DFT results

Q: What does r²SCAN+rVV10 give for GeSb<sub>4</sub>S<sub>4</sub> in No. 164?
A: The volume per atom is 25.2 A^3/atom.